Simulation summary

DFT (r2SCAN) gives PdPtIn in C2/m an In 5p electron count per atom (filled states) of 2.0 and a band center ε_5p − EF of occupied In states of -4.21 eV.
DFT (r2SCAN) predicts that Y3Pd4Ga2 in C2/m has a Ga 4p electron count per atom (filled states) of 2.3 and a band center ε_4p − EF of occupied Ga states of -2.61 eV.